Computed values

formula; space group; theory; remark; E_f [eV/atom]; expt.
AcBrFI; R3m, No. 160; r²SCAN+D3(BJ); -; -3.13; -
Ta2Ti3NbMo10; Amm2; MACE-MPA-0 (machine-learned potential); -; -0.12; -
Cd5HgTe6; C2, No. 5; PBEsol; -; -0.34; -
Co6FePd2; C2/m, No. 12; SCAN+rVV10; doubtful: it includes the strain energy of another functional's geometry; -0.01; -
La6S2SeTe3; C2/m, No. 12; HSE06; doubtful: it includes the strain energy of another functional's geometry; -2.07; -
Ba2O7SrTi2; Cmmm, No. 65; BEEF-vdW; doubtful: it includes the strain energy of another functional's geometry; -3.13; -
P2Zn; Pna21, No. 33; HSE06; doubtful: it includes the strain energy of another functional's geometry; -0.31; P2Zn (phase not stated): formation enthalpy = -101.7 kJ/mol (298 K)
K4I3Cl; Pm-3m; PBEsol; -; -1.69; -
YbIn3; Pm-3m; LDA; doubtful: it includes the strain energy of another functional's geometry; -0.46; -
Si2WZr2; P4/mbm, No. 127; PBEsol; -; -0.81; -
Cu2GeS2Se; Imm2, No. 44; PBEsol; -; -0.33; -
FeGe3V4; I4/mcm, No. 140; r2SCAN; -; -0.33; -
ZnCd3SSe2Te; Amm2; PET-OMAD-S (machine-learned potential); -; -0.50; -
Mg9Si5; P63/m, No. 176; PBEsol+D3; doubtful: it includes the strain energy of another functional's geometry; -0.17; -
ilmenite-type CaO3Sn; -; MACE-MPA-0 (machine-learned potential); -; -2.42; -
Cu4O4SSe3Y4; I4mm, No. 107; HSE06; -; -2.19; -
GeSe2Sn2Te2; C2/m, No. 12; HSE06; -; -0.17; -
BGaP2Si4; I-4, No. 82; r2SCAN; -; -0.08; -
Al8FeRh2; Immm, No. 71; PBEsol; not the ground state; -0.53; -
ordered La2Te0.75S2.25; C2, No. 5; HSE06; -; -2.20; -
Cd3Mg2Te6Zn; Cm, No. 8; rSCAN; doubtful: it includes the strain energy of another functional's geometry; -0.72; -
BaGe2Ru2; Fddd, No. 70; MACE-MPA-0 (machine-learned potential); -; -0.46; -
GeSc6Te5; C2/m, No. 12; r2SCAN; -; -1.31; -
Co3Ga2SnGe; C2/c; HSE06; doubtful: it includes the strain energy of another functional's geometry; -0.03; -